Q: What does PBEsol+DMFT give for N substituting for O (3-fold site) in orthorhombic CuGeO3 [Pmma] (1 in 18) (remark: not the ground state)?
A: The maximum PM-phase persistent d-shell moment is 0.862 Bohr magnetons and the largest equal-time local magnetic moment of any d shell is 0.943 Bohr magnetons.